DFT results

According to GGA-PBEsol, CHf2N4 (space group P-3m1) has a lowest optical phonon at the zone centre (negative if imaginary) of 113.7 cm⁻¹.
According to PET-OMAD-S (machine-learned potential), Ir2La3PtSn3 (space group P-62m) has a lowest optical phonon at the zone centre (negative if imaginary) of 69.28 cm⁻¹.
According to PET-OMat-S (machine-learned potential), Ga2InN5Sc2 (space group C2/m) has a lowest optical phonon at the zone centre (negative if imaginary) of -125.7 cm⁻¹.
According to GGA-PBEsol, InNbTi2 (space group Fm-3m) has a lowest optical phonon at the zone centre (negative if imaginary) of 159.7 cm⁻¹.
According to GGA-PBEsol, CuRh (space group I41/amd) has a lowest optical phonon at the zone centre (negative if imaginary) of 163.9 cm⁻¹.
According to PET-OMat-S (machine-learned potential), Fe7Pt6 (space group R-3m) has a lowest optical phonon at the zone centre (negative if imaginary) of 53.28 cm⁻¹.
At the PET-OMat-S (machine-learned potential) level, Hf5ZrRu6 (space group Cmmm) shows a lowest optical phonon at the zone centre (negative if imaginary) of 88.16 cm⁻¹.
According to MACE-MPA-0 (machine-learned potential), HfNi5Sc4 (space group P4/mmm) has a lowest optical phonon at the zone centre (negative if imaginary) of 44.95 cm⁻¹.
At the PET-OMAD-S (machine-learned potential) level, In5Nb2 (space group P4/mbm) shows a lowest optical phonon at the zone centre (negative if imaginary) of 48.95 cm⁻¹.
At the PET-OMAD-S (machine-learned potential) level, Al2Ta3 (space group P4/mbm) shows a lowest optical phonon at the zone centre (negative if imaginary) of 81.35 cm⁻¹.
According to SevenNet-l3i5+D3(BJ) (machine-learned potential), S4Se2Sn3 (space group C2/m) has a lowest optical phonon at the zone centre (negative if imaginary) of 54.05 cm⁻¹.
According to MACE-MPA-0 (machine-learned potential), Ru2CoAg (space group P3m1) has a lowest optical phonon at the zone centre (negative if imaginary) of 62.17 cm⁻¹.